Computed values

melt-quenched amorphous InGaZnO$_{4}$ (quench rate 270 K/ps), O atom (bonded to 2 Ga and 1 Zn at 1.85 to 2.03 Å), undefected host, quenched structure no. 1
functional: LAK on r2SCAN geometries
remark: such values missed their lab check; a learned potential made the glass
quadrupole coupling C_Q of ¹⁷O: 4.56 MHz